First-principles data

La3RuTl (P63/m), neutral La vacancy
functional: r²SCAN
total magnetic moment difference (cell with one vacancy minus perfect cell): 0.00 Bohr magnetons